r2SCAN run on Ti₄CN₃ (R3̄m) finished: spread of the superconducting gap over the Fermi surface in r2SCAN, with any correction for spin-orbit coupling = 44 %, London penetration depth without defects in r2SCAN, with any correction for spin-orbit coupling = 39 nm, coherence length without defects in r2SCAN, with any correction for spin-orbit coupling = 94 nm, product of λ and the phonons' mean square energy in r2SCAN, with any correction for spin-orbit coupling = 1184 meV², logarithmic mean energy of the phonons that couple = 36.3 meV
r2SCAN+rVV10 run on HfSe2 (P-3m1) finished: lattice thermal conductivity along a at 300 K by the Boltzmann equation in r2SCAN = 11.48 W/(m K), lattice thermal conductivity along b at 300 K by the Boltzmann equation in r2SCAN = 11.48 W/(m K), lattice thermal conductivity along c at 300 K by the Boltzmann equation in r2SCAN = 2.22 W/(m K), free path beyond which half of the heat is carried at 300 K by the Boltzmann equation in r2SCAN = 69.5 nm, mean lattice thermal conductivity with one isotope of each element at 300 K by the Boltzmann equation in r2SCAN = 8.47 W/(m K), share of the heat-carrying phonons' scattering that is by four-phonon collisions at 300 K by the Boltzmann equation in r2SCAN = 5.8 %
r2SCAN, from the Fermi surface run on Hf₂Al (I4/mcm) finished: mean plasma frequency = 3.64 eV
HSE06 run on Li2HgSiSe4 (I-42m) finished: calculated band gap = 2.18 eV
strained cells' stresses (r2SCAN+rVV10) run on antimony(III) telluride (Sb₂Te₃) (Pnma), temperature: 600, bands: hse06, carriers: electrons, doping: 19 finished: longitudinal modulus, as AMSET was given it = 36 GPa
r2SCAN run on Sc₄Mg₃Co (P4/mmm) finished: ratio of the second-greatest to the greatest of the three principal plasma energies = 1, share of sunlight that a flat surface absorbs = 42 %, transmittance of daylight through a film 10 nm thick = 32 %, plasmonic quality −ε1/ε2 at 633 nm = 0.25, reflectance at 633 nm = 53 %, contrast of the reflectance between polarisations at 633 nm = 10 points
r2SCAN run on ThCu₃ (P6₃/mmc) finished: energy of formation = -0.09 eV/atom
r2SCAN run on MnFeP2 (Pmc21) finished: shear modulus = 128 GPa, Young's modulus = 298 GPa
r2SCAN+U run on Gd2W4O15 (P21/c) finished: energy of formation = -2.64 eV/atom
r2SCAN run on Ag₄(SO₄)Se(100) (P2₁3) finished: ionization energy = 6.26 eV
r2SCAN run on OsGe2 (C2/m), (10-1) surface finished: surface energy = 1.24 J/m2
r2SCAN, from the Fermi surface run on Zr4Ni2N (Fd-3m) finished: mean plasma frequency = 1.90 eV
AMSET without the carriers' screening of phonons (r2SCAN's bands fitted to HSE06's, with spin-orbit coupling) run on CaCd₂O₃ (Immm) finished: mobility of holes at 900 K by AMSET = 1 cm²/(V s), peak power factor with holes at 900 K by AMSET = 12.5 μW/(cm K²), Seebeck coefficient with 10¹⁹ holes per cm³ at 900 K by AMSET = 636 μV/K, peak figure of merit with holes at 900 K for an assumed lattice = 0.88, mobility of holes at 900 K by AMSET along the second-best axis = 1 cm²/(V s), rate at which polar phonons scatter holes in the pure crystal at 900 K = 777.0 per ps
r2SCAN run on NbAu (P4/nmm), (101) surface finished: surface energy = 1.81 J/m2
Boltzmann equation in the hybrid HSE06 run on Y4CuS3 (Cmmm) (remark: without scattering by electrons; metallic, and in good metals electrons carry most of the heat; the lattice part leaves out scattering by electrons, so may be too high) finished: ratio of the best direction's lattice thermal conductivity to the worst's at 300 K by the Boltzmann equation in HSE06 = 1.05, lattice thermal conductivity in its worst direction at 300 K by the Boltzmann equation in HSE06 = 13.06 W/(m K), mean lattice thermal conductivity in HSE06 at 300 K = 13.28 W/(m K)
HSE06 run on BaLaAlO₄ (P2₁2₁2₁) finished: lattice thermal conductivity in its best direction at 300 K by the Boltzmann equation in HSE06 = 2.01 W/(m K)